Task: estimate the MACE-MPA-0 (machine-learned potential) result for Ti4W4Co4NiPt3 [Immm].
Answer: B_0 232 GPa

Task: estimate the DFT (LDA) result for Sn₃ZrS₇Se [Pm].
Answer: B_0 39 GPa

Task: estimate the DFT (PBEsol) result for NiCo₄ [I4/m].
Answer: B_0 240 GPa

Q: What does DFT (PBEsol) give for Ra₂TeH₂ [I4/mmm]?
A: The B_0 is 31 GPa.